Calculated properties

crystal	method	remark	ΔE_hop, easy direction [eV]
a single W adatom on Cu(111) with Zr in a quarter of its top layer	PBEsol	not checked against measurements; the adatom is metastable, as it's lower once it enters or rearranges the surface; the added element's arrangement is assumed	0.028